Calculated properties

compound & space group & method & result \\
\hline
Ga$_2$Ag$_2$Ca$_3$ & Pbcm, No. 57 & r2SCAN meta-GGA & ρλ product along the least favorable axis 47.3 ×10⁻¹⁶ Ω m² \\
Mn$_4$YLaSi$_4$ & P4/mmm, No. 123 & r2SCAN meta-GGA & ρλ product along the least favorable axis 46.6 ×10⁻¹⁶ Ω m² \\
OsRuEuP$_2$ & I-4m2, No. 119 & r2SCAN meta-GGA & ρλ product along the least favorable axis 19.1 ×10⁻¹⁶ Ω m²; degree of transport spin polarisation -15 % \\
Sc4AsSeS2 & P2/m & r2SCAN meta-GGA & ρλ product along the least favorable axis 19.2 ×10⁻¹⁶ Ω m² \\
K4AtO6 & R-3c & r2SCAN meta-GGA & ρλ product along the least favorable axis 232 ×10⁻¹⁶ Ω m²; degree of transport spin polarisation -100 % \\
Y3BC3 & Cmcm & r2SCAN meta-GGA & ρλ product along the least favorable axis 84.6 ×10⁻¹⁶ Ω m² \\
PdFeNi$_2$O$_6$ & R3, No. 146 & r2SCAN+U & ρλ product along the least favorable axis 117 ×10⁻¹⁶ Ω m²; degree of transport spin polarisation -100 % \\
Fe$_4$LaGe$_6$ & I-42m, No. 121 & r2SCAN meta-GGA & ρλ product along the least favorable axis 328 ×10⁻¹⁶ Ω m² \\
Al$_9$NiLa & P6$_3$/mmc, No. 194 & r2SCAN meta-GGA & ρλ product along the least favorable axis 24.1 ×10⁻¹⁶ Ω m² \\
AuLaTe & P4/nmm, No. 129 & r2SCAN+rVV10 & ρλ product along the least favorable axis 967 ×10⁻¹⁶ Ω m² \\
Ga$_6$NiSr & P4/mmm, No. 123 & r2SCAN meta-GGA & ρλ product along the least favorable axis 30.0 ×10⁻¹⁶ Ω m² \\
Ni$_2$Y$_2$Sb & P4/mbm, No. 127 & r2SCAN meta-GGA & ρλ product along the least favorable axis 24.2 ×10⁻¹⁶ Ω m² \\
Zr$_6$ON & R32, No. 155 & r2SCAN meta-GGA & ρλ product along the least favorable axis 31.9 ×10⁻¹⁶ Ω m² \\
Zn$_7$Pd$_2$Ca$_3$ & R-3m, No. 166 & r2SCAN meta-GGA & ρλ product along the least favorable axis 17.5 ×10⁻¹⁶ Ω m² \\
Mn$_2$LaSrO$_6$ & I-42m, No. 121 & r2SCAN+U & ρλ product along the least favorable axis 33.2 ×10⁻¹⁶ Ω m²; degree of transport spin polarisation 100 % \\
Hf3ZrRh2 & P4/mmm & r2SCAN meta-GGA & ρλ product along the least favorable axis 23.5 ×10⁻¹⁶ Ω m² \\
Ag$_2$PtCa$_4$ & R-3m, No. 166 & r2SCAN meta-GGA & ρλ product along the least favorable axis 25.5 ×10⁻¹⁶ Ω m² \\
Sn5AsTe4 & I4 & r2SCAN+rVV10 & ρλ product along the least favorable axis 32.0 ×10⁻¹⁶ Ω m² \\
Ru$_2$NiY$_4$ & R-3m, No. 166 & r2SCAN meta-GGA & ρλ product along the least favorable axis 25.8 ×10⁻¹⁶ Ω m² \\
Rh$_3$Y & R-3m, No. 166 & r2SCAN meta-GGA & ρλ product along the least favorable axis 13.4 ×10⁻¹⁶ Ω m² \\
AlRh$_4$La$_2$Ge$_3$ & P-4m2, No. 115 & r2SCAN meta-GGA & ρλ product along the least favorable axis 30.8 ×10⁻¹⁶ Ω m² \\
Ga$_2$PdSc$_6$ & Immm, No. 71 & r2SCAN meta-GGA & ρλ product along the least favorable axis 72.5 ×10⁻¹⁶ Ω m²; degree of transport spin polarisation 0.0 % \\
Cu$_{12}$Sc & I4/mmm, No. 139 & r2SCAN meta-GGA & ρλ product along the least favorable axis 14.2 ×10⁻¹⁶ Ω m² \\
ordered In$_{3.5}$Ga$_{1.5}$Sn & P2/m, No. 10 & r2SCAN meta-GGA & ρλ product along the least favorable axis 20.0 ×10⁻¹⁶ Ω m² \\